DFT results

Q: What does r2SCAN+rVV10 give for half-Heusler IrSbZr?
A: The ρ_calc is 10.71 g/cm^3, the ΔE vs. competing phases is -327 meV atom⁻¹ and the cohesive energy of the solid is 6.55 eV/atom.

Task: estimate the a learned potential, quasi-harmonic to first order, on a structure that the potential relaxed and DFT didn't result for Ni2ScTb in Fm-3m, cubic.
Answer: thermal expansion coefficient along the c axis at 300 K from a machine-learned potential 13.2 ×10⁻⁶ K⁻¹

Task: estimate the r²SCAN result for Al2CTe in I-42d, tetragonal.
Answer: formation energy per atom -0.26 eV/atom

Task: estimate the r2SCAN+rVV10 result for Mo3Al2B10 in R-3m.
Answer: formation energy per atom -0.24 eV/atom

Q: What does r²SCAN give for B4TaTi in P6/mmm, hexagonal?
A: The spin polarization P of the electric current (P < 0 for minority spin) is 0.0 %, the minimum plasma frequency over all directions is 7.10 eV, the maximum directional plasma frequency ωp,max is 7.16 eV, the resistivity scaling figure of merit ρ0 × λ is 8.6 10⁻¹⁶ Ω m², the resistivity × electron MFP, best axis is 8.5 10⁻¹⁶ Ω m² and the resistivity × electron MFP, worst axis is 8.6 10⁻¹⁶ Ω m².

Q: What does GGA-PBEsol give for PdRhSc2 in Fm-3m, cubic?
A: The ρ(300 K) is 7.7 uOhm cm.

Q: What does PBEsol with the coupling to phonons give for BaInSn3 in I4mm, tetragonal?
A: The electronic specific heat coefficient γ is 8.25 mJ/(mol K²).

Q: What does r²SCAN give for Au2CsK in Fm-3m, cubic?
A: The formation energy per atom is -0.30 eV/atom.